{"formula": "RhBr3", "sg": "C2/m", "case": "isolated sheet, 4 monolayers", "xc": "rVV10", "ionization potential [eV]": 6.12}
{"formula": "ZrTeS4", "case": "Sb_S defect (next to 2 Te and 1 Zr) in a sheet, 1-in-48 replacement", "xc": "r2SCAN+D3(BJ)-ATM", "remark": "doubtful: the cells may differ in a second way, such as a distortion that only some of them made, so their differences needn't come from the stated change", "ionization potential [eV]": 6.25}
{"formula": "Sb4S2SeTe3", "sg": "Cm", "case": "isolated sheet, 1L", "xc": "HSE06+D3(BJ)", "remark": "doubtful", "ionization potential [eV]": 6.22}
{"formula": "K3NbO2S2", "sg": "Fmm2", "case": "(110) surface, 10.3 Å film", "xc": "r²SCAN", "ionization potential [eV]": 5.57}
{"formula": "ZnSiO3", "sg": "Pnc2", "case": "(010) surface, 7.2 Å film", "xc": "r2SCAN+D3(BJ)-ATM", "ionization potential [eV]": 6.96}
{"formula": "Sc2PtSn", "sg": "P21/m", "case": "(010) surface, 4.4 Å film", "xc": "MGGAC", "ionization potential [eV]": 3.94}
{"formula": "Al4GaPAs4", "sg": "Imm2", "case": "(1 0 0) slab, thickness t = 4.0 Å", "xc": "r²SCAN", "ionization potential [eV]": 5.93}
{"formula": "In4CdSb4S", "sg": "R3m", "case": "(11-20) slab, thickness t = 4.5 Å", "xc": "r2SCAN+D3(BJ)-ATM", "ionization potential [eV]": 5.09}